PBEsol against the same mixture gives NaOs₂P₂ in I4/mmm, #139 (compare: mixture) a formation energy with respect to competing phases (PBEsol) of 47 meV per atom.
PBEsol against the same mixture predicts that Pb₂HfTiO₆ in R3m, #160 (compare: mixture) has a formation energy with respect to competing phases (PBEsol) of 11 meV per atom.
PBEsol against the same mixture gives Pb(OH)₄ in Fdd2, #43 (compare: mixture) a formation energy with respect to competing phases (PBEsol) of 45 meV per atom.
PBEsol against the same mixture gives BiCuOTe in P4/nmm (compare: mixture) a formation energy with respect to competing phases (PBEsol) of 27 meV per atom.
PBEsol against the same mixture predicts that VTcB₂ in I4₁md, #109 (compare: mixture) has a formation energy with respect to competing phases (PBEsol) of -17 meV per atom.
PBEsol against the same mixture predicts that CsCl-type ScCu (compare: mixture) has a formation energy with respect to competing phases (PBEsol) of -34 meV per atom.
PBEsol against the same mixture gives Ti₃O₅ in C2/m, #12 (compare: mixture) a formation energy with respect to competing phases (PBEsol) of 0.0 meV per atom.
PBEsol against the same mixture gives Bi₄O₅Se in P2/c, #13 (compare: mixture) a formation energy with respect to competing phases (PBEsol) of 31 meV per atom.
PBEsol against the same mixture gives SrCa2Zr2O7 in Cmc21 (compare: mixture) a formation energy with respect to competing phases (PBEsol) of 24 meV per atom.
PBEsol against the same mixture predicts that LiNiPO4·3H2O in P3 (compare: mixture) has a formation energy with respect to competing phases (PBEsol) of 30 meV per atom.
PBEsol against the same mixture gives jadeite (NaAlSi₂O₆) in C2/c, #15 (compare: mixture) a formation energy with respect to competing phases (PBEsol) of -12 meV per atom.
PBEsol against the same mixture gives LiScZrO₄ in Pmc2₁, #26 (compare: mixture) a formation energy with respect to competing phases (PBEsol) of 46 meV per atom.
PBEsol against the same mixture gives GdMgPd₂ in Fm3̄m, #225 (compare: mixture) a formation energy with respect to competing phases (PBEsol) of 42 meV per atom.
PBEsol against the same mixture predicts that CaTmNiGe₃ in Cmmm, #65 (compare: mixture) has a formation energy with respect to competing phases (PBEsol) of 60 meV per atom.
PBEsol against the same mixture predicts that BaZn2 in Imma (compare: mixture) has a formation energy with respect to competing phases (PBEsol) of 12 meV per atom.
PBEsol against the same mixture gives YPtIn in P6̄2m, #189 (compare: mixture) a formation energy with respect to competing phases (PBEsol) of -73 meV per atom.